At the r2SCAN level, CdZn2Se3 [Cc] shows a crystal density of 5.40 g/cm³, a formation energy ΔE_cp relative to the most competing phases of 8 meV atom⁻¹ and an energy of cohesion of 2.75 eV per atom.
According to r2SCAN+rVV10, Sr6Ge2O [P21/c] has a crystal density of 4.08 g/cm³, a formation energy ΔE_cp relative to the most competing phases of 71 meV atom⁻¹ and an energy of cohesion of 3.58 eV per atom.
According to revTPSS, Co2Al5 [P63/mmc] has a crystal density of 4.46 g/cm³ and a density of states at the Fermi energy of 0.13 per eV per atom. When it is measured, the density is 4.329 g/cm³ (X-ray).
According to r2SCAN, Na3LuF6 [R3] has a crystal density of 4.22 g/cm³, a formation energy ΔE_cp relative to the most competing phases of 42 meV atom⁻¹ and an energy of cohesion of 4.78 eV per atom.